Calculated properties

nickel disilicide, open step edge parallel to [11-2] between (111) terraces, fluorite structure, unreconstructed, terrace ending in a whole Si-Ni-Si layer, one layer high, from the vicinal (021) surface with terraces 3.8 Å wide, second lowest-energy edge termination in PBEsol at midway chemical potentials, whose least coordinated atom is Ni with 4 neighbours, with 1 fewer Si atom per period than the crystal and its terraces would have
functional: RPBE on rescaled PBEsol geometries
remark: the same calculation in r2SCAN+rVV10 missed its lab check
step formation energy per period at chemical potentials midway between the elemental limits: 798 meV
E_step per unit length (μ midway between the pure-element limits): 119.0 meV/Å
E_step per period (Ni-rich, μ_Ni = μ of pure Ni): 564 meV
E_step per period (Si-rich, μ_Si = μ of pure Si): 1032 meV

cubic copper [Fm-3m], [001]-oriented step edge on the (110) face, no reconstruction, monolayer-high, from the (430) vicinal surface with 8.8 Å wide terraces
functional: r2SCAN+rVV10 on rescaled PBEsol geometries
remark: this method missed its lab check
step formation energy E_step per unit cell along the step: 169 meV
E_step per unit length: 47.4 meV/Å

cubic metallic rhodium [Fm-3m], [011]-oriented step edge on the (100) face, no reconstruction, monolayer-high, from the (7 -1 1) vicinal surface with 9.3 Å wide terraces
functional: r2SCAN+rVV10 on rescaled PBEsol geometries
remark: this method missed its lab check
step formation energy E_step per unit cell along the step: 215 meV
E_step per unit length: 80.1 meV/Å

cubic molybdenum [Im-3m], [001]-oriented step edge on the (110) face, no reconstruction, monolayer-high, from the (310) vicinal surface with 4.4 Å wide terraces
functional: r2SCAN+rVV10 on rescaled PBEsol geometries
remark: this method missed its lab check
step formation energy E_step per unit cell along the step: 689 meV
E_step per unit length: 218.8 meV/Å